First-principles data

At the r2SCAN+rVV10 level, the reaction Si-H* + Si(OEt)4 → Si-Si(OEt)3* + EtOH (ligand exchange on a hydrogen-ended surface) on Si(100)-(2×1), with one H on each dimer atom (1.18 nm² cell) shows a ZPE shift of the initial-state adsorption energy (before reaction) of 0.00 eV and a zero-point correction to ΔE_rxn, from the separated reactants to the separated products of 0.05 eV.